When Ba2CuHgO4 (space group P4/mmm) ((001)-plane biaxial strain: +3%) is calculated with MACE-MPA-0 (machine-learned potential), the volume is 20 Å³/atom.